a single Mg adatom on Nb(110) was studied in r2SCAN+rVV10, where its closest Nb separation at the diffusion saddle point (lowest-barrier hop) equals 2.85 Å, its adatom z coordinate at the saddle point of the easiest hop, with the clean surface's topmost atom at z = 0 equals 2.36 Å, its Bader charge at the transition state of the lowest-barrier hop equals 0.85 e and its adatom spin moment magnitude (Hirshfeld) at the lowest-barrier hopping saddle point equals 0.00 Bohr magnetons.